compound; space group; system; method; result
cubic strontium titanate; -; ε_biax = +1.5% in the (111) plane, all other strains zero; PBEsol; "total energy per atom referenced to zero strain 6.688 meV/atom; mean in-plane stress (negative in compression) 6.228 GPa"
ordered Cs0.5Na0.5F; R-3m; under biaxial strain of +0.5% in the (0001) plane; PBE; electron band mass 0.44 m₀